amorphous In-Ga-Zn oxide (In:Ga:Zn = 1:3:2), O atom (of a hydroxyl; neighbours Zn at 2.03 Å (which has 4 O), In at 2.22 Å (5 O), Ga at 2.27 Å (5 O); H at 0.975 Å; 0.98 Å from the defect) at interstitial H (charge +1; as a hydroxyl; nearest metals Zn at 2.2 Å, Zn at 2.4 Å, In at 2.6 Å, Zn at 2.6 Å and Ga at 2.9 Å) by r2SCAN with a full core hole (remark: such values missed their lab check; a learned potential made the glass) → ΔE_onset (O K-edge XAS, relative to the same atom without the defect) 1.28 eV, change in oxygen K-edge X-ray absorption centroid energy from that of the same atom without the defect 0.59 eV
amorphous phase of In-Ga-Zn-O with 1:4:1 cation stoichiometry, O atom (neighbours Ga at 1.81 Å (which has 4 O), Zn at 1.92 Å (4 O), Zn at 1.97 Å (4 O); 2.63 Å from the defect) at an O vacancy (charge +2; the missing O was bonded to 2 Ga and 2 Zn; nearest metals Ga at 2.0 Å, Zn at 2.4 Å, Ga at 2.8 Å, Zn at 2.9 Å and Zn at 3.3 Å) by r2SCAN with half a core hole (remark: such values missed their lab check; a learned potential made the glass) → ΔE_onset (O K-edge XAS, relative to the same atom without the defect) -0.12 eV, change in oxygen K-edge X-ray absorption centroid energy from that of the same atom without the defect -0.18 eV
amorphous phase of In-Ga-Zn-O with 1:1:4 cation stoichiometry, O atom (neighbours Ga at 1.87 Å (which has 4 O), Zn at 1.94 Å (4 O), In at 2.13 Å (5 O); 2.86 Å from the defect) at an O vacancy (charge +2; the missing O was bonded to 1 In and 2 Zn; nearest metals Zn at 1.9 Å, Zn at 2.2 Å, Zn at 2.6 Å, In at 3.0 Å and In at 3.4 Å) by LAK with a full core hole on r2SCAN geometries (remark: such values missed their lab check; a learned potential made the glass) → ΔE_onset (O K-edge XAS, relative to the same atom without the defect) -0.51 eV, change in oxygen K-edge X-ray absorption centroid energy from that of the same atom without the defect 0.03 eV
amorphous phase of In-Ga-Zn-O with 2:1:3 cation stoichiometry, O atom (of a hydroxyl; neighbours Zn at 1.93 Å (which has 5 O), In at 2.10 Å (6 O); H at 0.973 Å; 0.97 Å from the defect) at interstitial H (charge +1; as a hydroxyl; nearest metals Zn at 2.6 Å, Ga at 2.8 Å, In at 2.8 Å, In at 2.8 Å and Ga at 2.9 Å) by r2SCAN with half a core hole (remark: such values missed their lab check; a learned potential made the glass; includes a lasting rearrangement of the glass) → ΔE_onset (O K-edge XAS, relative to the same atom without the defect) 1.07 eV, change in oxygen K-edge X-ray absorption centroid energy from that of the same atom without the defect 1.27 eV